{"formula": "alpha-cristobalite SiO₂ (101) surface carrying 4.9 × 10¹⁴ single silanols/cm²", "case": "band of the O-H stretch of weakly hydrogen-bonded OH bonded to Si (one mode per cell) at the reacting site after the step O-SiMe3* + Sn(NMe2)4 → O-Sn(NMe2)3* + SiMe3(NMe2) (earlier: SiMe3(NMe2) binds at O-H and loses NMe2 as HNMe2), 1.6 nm² cell", "xc": "rev-vdW-DF2", "remark": "not checked against measurements; the product may have lower forms", "absolute IR intensity A per cell (E-field perpendicular to the surface) [km/mol]": 4.4}